Computed values

With MS1, we obtain for Hf$_\text{Y}$ in ScYSb$_2$ (space group R$\bar{3}$m) (site fraction 1/7) a density of states within about 0.4 eV of the Fermi level of 0.188 states/eV per atom.